DFT results

Task: estimate the hybrid DFT (HSE06) result for V_O defect in the interface region of a-Al2O3 on a-SiO2 (at a depth of 0.5 Å in amorphous Al2O3 from interface 2) (remark: one site in one model; a metastable level; includes a wider rearrangement of the stack; this method missed its lab check).
Answer: +1/0 trap level above the valence band edge of amorphous Al2O3 2.91 eV